r2SCAN predicts that monoclinic Rb₂SBr₄I₂ (C2/m, no. 12) has a lowest zone-center optical phonon frequency (negative if imaginary) of 12.16 cm^-1, a mean high-frequency relative permittivity of 5.164 and a long-wavelength refractive index n∞ averaged over polarisation directions of 2.272.